## CdHg3Te4 (I-42m, tetragonal), cell parameters taken from MgHg3Te4
HSE06 results
calculated Eg (direct): 0.309 eV

## half-Heusler TiFeTe
PET-OMAD-S (machine-learned potential) results
GH: 57.91 GPa
VRH Young's modulus: 158.4 GPa
elastic modulus C11: 298.6 GPa
elastic modulus C12: 149.0 GPa
elastic modulus C44: 48.77 GPa
ν (Hill average): 0.367